GGA-PBEsol predicts that PZT 50/50 (Pb<sub>2</sub>ZrTiO<sub>6</sub>) (Pmm2) (space group Pmm2 prior to optimization) has an atomic volume of 13.6 Å3/atom.
MACE-MPA-0 (machine-learned potential) predicts that Ni<sub>6</sub>CoMn (Pmm2) (-1% [010] uniaxial strain) has an atomic volume of 11.1 Å3/atom.
EAM (force field) gives NiPtCo<sub>2</sub>Fe<sub>2</sub> (P4/mmm) an atomic volume of 11.5 Å3/atom.
PET-OMAD-S+D3(BJ) (machine-learned potential) predicts that GaB5N3Sb3 (C2) (at 1.5 GPa) has an atomic volume of 16.4 Å3/atom.